{"formula": "monoclinic ordered Sr2.5Ca0.5Bi2", "sg": "C2/m", "xc": "r²SCAN+rVV10", "stiffness matrix element C11 [GPa]": 35.0, "stiffness matrix element C12 [GPa]": 26.8, "stiffness matrix element C13 [GPa]": 7.8, "stiffness matrix element C22 [GPa]": 54.3, "stiffness matrix element C23 [GPa]": 18.2, "stiffness matrix element C33 [GPa]": 70.9}
{"formula": "clinopyroxene NaCrGe2O6", "xc": "r²SCAN+U", "stiffness matrix element C46 [GPa]": 5.3}
{"formula": "triclinic RbNa5Be8O11 (rubidium sodium beryllium oxide)", "sg": "P-1", "xc": "r2SCAN", "stiffness matrix element C11 [GPa]": 204, "stiffness matrix element C12 [GPa]": 44.2, "stiffness matrix element C13 [GPa]": 31.2, "stiffness matrix element C22 [GPa]": 196, "stiffness matrix element C23 [GPa]": 36.6, "stiffness matrix element C33 [GPa]": 91.9}
{"formula": "tetragonal Sc4TiNi5 intermetallic", "sg": "P4/mmm", "xc": "r2SCAN", "stiffness matrix element C11 [GPa]": 186, "stiffness matrix element C12 [GPa]": 92.7, "stiffness matrix element C13 [GPa]": 97.2, "stiffness matrix element C33 [GPa]": 176, "stiffness matrix element C44 [GPa]": 49.4, "stiffness matrix element C66 [GPa]": 52.2}
{"formula": "orthorhombic Ca3RhCu intermetallic", "sg": "Pmmn", "xc": "r2SCAN", "stiffness matrix element C11 [GPa]": 71.5, "stiffness matrix element C12 [GPa]": 35.4, "stiffness matrix element C13 [GPa]": 36.6, "stiffness matrix element C22 [GPa]": 47.0, "stiffness matrix element C23 [GPa]": 12.1, "stiffness matrix element C33 [GPa]": 61.4}
{"formula": "orthorhombic HoWB4 (holmium tungsten boride)", "sg": "Pbam", "xc": "r2SCAN", "stiffness matrix element C11 [GPa]": 514, "stiffness matrix element C12 [GPa]": 93.0, "stiffness matrix element C13 [GPa]": 105, "stiffness matrix element C22 [GPa]": 509, "stiffness matrix element C23 [GPa]": 115, "stiffness matrix element C33 [GPa]": 453}
{"formula": "orthorhombic Cu4AuGa2 intermetallic", "sg": "Immm", "xc": "r2SCAN", "stiffness matrix element C44 [GPa]": 44.5, "stiffness matrix element C55 [GPa]": 53.3, "stiffness matrix element C66 [GPa]": 52.4}
{"formula": "monoclinic Ba2GeSe2S2", "sg": "P2_1/m", "xc": "r²SCAN+rVV10", "stiffness matrix element C44 [GPa]": 18.8, "stiffness matrix element C55 [GPa]": 23.0, "stiffness matrix element C66 [GPa]": 4.6, "stiffness matrix element C15 [GPa]": -17.5, "stiffness matrix element C25 [GPa]": 1.4, "stiffness matrix element C35 [GPa]": 2.0}
{"formula": "monoclinic Ta2Nb2C3 (tantalum niobium carbide)", "sg": "C2/m", "xc": "r2SCAN", "stiffness matrix element C46 [GPa]": -17.8}
{"formula": "triclinic C28H22Cl4N2Pt", "sg": "P-1", "xc": "r²SCAN+rVV10", "stiffness matrix element C24 [GPa]": -3.2, "stiffness matrix element C25 [GPa]": 0.6, "stiffness matrix element C26 [GPa]": 0.2, "stiffness matrix element C34 [GPa]": -2.0, "stiffness matrix element C35 [GPa]": 1.0, "stiffness matrix element C36 [GPa]": -1.2}
{"formula": "monoclinic BaMnS3 (barium manganese sulfide)", "sg": "C2/c", "xc": "r2SCAN", "stiffness matrix element C44 [GPa]": 0.4, "stiffness matrix element C55 [GPa]": 8.7, "stiffness matrix element C66 [GPa]": 28.3, "stiffness matrix element C15 [GPa]": 3.4, "stiffness matrix element C25 [GPa]": 1.3, "stiffness matrix element C35 [GPa]": 8.9}
{"formula": "monoclinic ordered ZrGe0.5Si0.5", "sg": "P2_1/m", "xc": "r2SCAN", "stiffness matrix element C46 [GPa]": 5.3}
{"formula": "tetragonal HfTaCu2Ge4 (hafnium tantalum copper germanide)", "sg": "P4mm", "xc": "r2SCAN", "stiffness matrix element C11 [GPa]": 249, "stiffness matrix element C12 [GPa]": 104, "stiffness matrix element C13 [GPa]": 101, "stiffness matrix element C33 [GPa]": 209, "stiffness matrix element C44 [GPa]": 102, "stiffness matrix element C66 [GPa]": 116}
{"formula": "orthorhombic YbRhGe (ytterbium rhodium germanide)", "sg": "Pnma", "xc": "r2SCAN", "stiffness matrix element C11 [GPa]": 178, "stiffness matrix element C12 [GPa]": 68.6, "stiffness matrix element C13 [GPa]": 80.6, "stiffness matrix element C22 [GPa]": 169, "stiffness matrix element C23 [GPa]": 109, "stiffness matrix element C33 [GPa]": 155}
{"formula": "monoclinic Ca5YS6 (calcium yttrium sulfide)", "sg": "C2/m", "xc": "r2SCAN", "stiffness matrix element C11 [GPa]": 126, "stiffness matrix element C12 [GPa]": 32.7, "stiffness matrix element C13 [GPa]": 42.0, "stiffness matrix element C22 [GPa]": 127, "stiffness matrix element C23 [GPa]": 42.3, "stiffness matrix element C33 [GPa]": 117}
{"formula": "monoclinic BaMgF6 (barium magnesium fluoride)", "sg": "C2/m", "xc": "r2SCAN", "stiffness matrix element C11 [GPa]": 102, "stiffness matrix element C12 [GPa]": 21.0, "stiffness matrix element C13 [GPa]": 61.6, "stiffness matrix element C22 [GPa]": 87.6, "stiffness matrix element C23 [GPa]": 29.0, "stiffness matrix element C33 [GPa]": 106}
{"formula": "monoclinic Ti6C5 (titanium carbide)", "sg": "C2/m", "xc": "r2SCAN", "stiffness matrix element C46 [GPa]": 10.4}
{"formula": "YSc3Al8", "sg": "R3m", "xc": "r2SCAN", "stiffness matrix element C11 [GPa]": 190, "stiffness matrix element C12 [GPa]": 41.3, "stiffness matrix element C13 [GPa]": 45.1, "stiffness matrix element C33 [GPa]": 186, "stiffness matrix element C44 [GPa]": 78.4, "stiffness matrix element C14 [GPa]": 4.8}
{"formula": "triclinic C14H13N5OZn", "sg": "P-1", "xc": "r²SCAN+rVV10", "stiffness matrix element C11 [GPa]": 29.2, "stiffness matrix element C12 [GPa]": 10.3, "stiffness matrix element C13 [GPa]": 10.1, "stiffness matrix element C22 [GPa]": 23.7, "stiffness matrix element C23 [GPa]": 10.6, "stiffness matrix element C33 [GPa]": 21.1}
{"formula": "Ta2OsB2", "sg": "P4/mnc", "xc": "r2SCAN", "stiffness matrix element C11 [GPa]": 595, "stiffness matrix element C12 [GPa]": 157, "stiffness matrix element C13 [GPa]": 238, "stiffness matrix element C33 [GPa]": 450, "stiffness matrix element C44 [GPa]": 200, "stiffness matrix element C66 [GPa]": 193}
{"formula": "tetragonal Pd2AgAu9 intermetallic", "sg": "P4/mmm", "xc": "r2SCAN", "stiffness matrix element C11 [GPa]": 172, "stiffness matrix element C12 [GPa]": 141, "stiffness matrix element C13 [GPa]": 144, "stiffness matrix element C33 [GPa]": 169, "stiffness matrix element C44 [GPa]": 35.5, "stiffness matrix element C66 [GPa]": 29.3}
{"formula": "triclinic C11H12ClN3S2", "sg": "P-1", "xc": "r²SCAN+rVV10", "stiffness matrix element C45 [GPa]": 0.6, "stiffness matrix element C46 [GPa]": -1.2, "stiffness matrix element C56 [GPa]": -0.3}
{"formula": "triclinic DyCuW2O8 (dysprosium copper tungsten oxide)", "sg": "P-1", "xc": "r2SCAN", "stiffness matrix element C44 [GPa]": 57.1, "stiffness matrix element C55 [GPa]": 60.1, "stiffness matrix element C66 [GPa]": 59.9, "stiffness matrix element C14 [GPa]": 11.6, "stiffness matrix element C15 [GPa]": 19.7, "stiffness matrix element C16 [GPa]": -10.3}
{"formula": "trigonal Zr2O (zirconium oxide)", "sg": "P312", "xc": "r2SCAN", "stiffness matrix element C11 [GPa]": 258, "stiffness matrix element C12 [GPa]": 121, "stiffness matrix element C13 [GPa]": 107, "stiffness matrix element C33 [GPa]": 288, "stiffness matrix element C44 [GPa]": 103, "stiffness matrix element C15 [GPa]": -15.2}
{"formula": "monoclinic Sr2Mg3Ir2 intermetallic", "sg": "C2/m", "xc": "r2SCAN", "stiffness matrix element C46 [GPa]": 1.8}
{"formula": "CsBePO4", "sg": "Pnma", "xc": "r2SCAN", "stiffness matrix element C11 [GPa]": 69.2, "stiffness matrix element C12 [GPa]": 35.2, "stiffness matrix element C13 [GPa]": 53.6, "stiffness matrix element C22 [GPa]": 192, "stiffness matrix element C23 [GPa]": 73.3, "stiffness matrix element C33 [GPa]": 184}
{"formula": "trigonal ordered Ta1.5Nb0.5CAs", "sg": "P3m1", "xc": "r2SCAN", "stiffness matrix element C11 [GPa]": 365, "stiffness matrix element C12 [GPa]": 126, "stiffness matrix element C13 [GPa]": 169, "stiffness matrix element C33 [GPa]": 400, "stiffness matrix element C44 [GPa]": 179, "stiffness matrix element C14 [GPa]": 0.3}
{"formula": "cubic Ba3Ru4Ga4 intermetallic", "sg": "I-43m", "xc": "r2SCAN", "stiffness matrix element C11 [GPa]": 93.0, "stiffness matrix element C12 [GPa]": 59.6, "stiffness matrix element C44 [GPa]": 35.3}
{"formula": "Sb", "sg": "Pm-3m", "xc": "r²SCAN+rVV10", "stiffness matrix element C11 [GPa]": 153, "stiffness matrix element C12 [GPa]": 18.3, "stiffness matrix element C44 [GPa]": 16.5}
{"formula": "orthorhombic Y3As2S", "sg": "Immm", "xc": "r2SCAN", "stiffness matrix element C11 [GPa]": 162, "stiffness matrix element C12 [GPa]": 27.0, "stiffness matrix element C13 [GPa]": 69.5, "stiffness matrix element C22 [GPa]": 210, "stiffness matrix element C23 [GPa]": 26.8, "stiffness matrix element C33 [GPa]": 159}
{"formula": "monoclinic Ba4Zn2Al3 intermetallic", "sg": "C2/m", "xc": "r2SCAN", "stiffness matrix element C46 [GPa]": -1.5}
{"formula": "Cs2Hg3S4", "sg": "Ibam", "xc": "r²SCAN+rVV10", "stiffness matrix element C44 [GPa]": 16.1, "stiffness matrix element C55 [GPa]": 9.3, "stiffness matrix element C66 [GPa]": 17.9}